{"formula": "InScS2", "sg": "R-3m, No. 166", "xc": "TM", "hole mass (harmonic mean over directions) [m_e]": 0.277, "energy relative to the R3m structure [meV/atom]": -4.27}
{"formula": "SiS2", "sg": "Pna2_1, No. 33", "xc": "PBEsol+D3(BJ)", "remark": "doubtful: it includes the strain energy of another functional's geometry", "energy relative to the I-42d structure [meV/atom]": 23.78}
{"formula": "ScGaAlN3", "sg": "Imm2", "case": "+1.5% uniaxial strain along [010]", "xc": "DFT (PBEsol)", "computed smallest direct gap [eV]": 2.013}
{"formula": "YLuV2O8", "sg": "I-4m2", "xc": "CHGNet 0.3.0 (machine-learned potential)", "bulk modulus [GPa]": 122}